Computed values

Formula, Space group, System, Method, Calculated E_LUMO − E_HOMO [eV]
TiSi2C3, "P63mc, #186", "N at the C position (next to 1 Si and 3 Ti), x_N = 16.7%", hybrid DFT (HSE06), 0.000
Sn5SiGe6, P3m1, "neutral Ge vacancy (site 4 of 6), 36-atom cell", SCAN, 0.000